- gallium phosphide (GaP), (1 1 0) facet, 7.8 Å film: DFT (LDA) surface energy γ 1.00 J m-2 [lab value: surface energy = 1.9 J/m² (zinc-blende, (110) face)]
- indium phosphide (InP), (1 1 0) facet, 6.3 Å film: DFT (LDA) (remark: doubtful: it includes the strain energy of another functional's geometry) surface energy γ 0.82 J m-2 [lab value: surface energy = 0.86 J/m² (single crystal, (110) face, indentation bend fracture)]
- Be3HgS2Se2 (space group R3m), (11-20) surface, 7.3 Å film: DFT-PBE (remark: doubtful: it includes the strain energy of another functional's geometry) surface energy γ 0.15 J m-2
- AgCu2Al3 (space group C2), (100) surface, 9.1 Å film: EAM (force field) surface energy γ 1.16 J m-2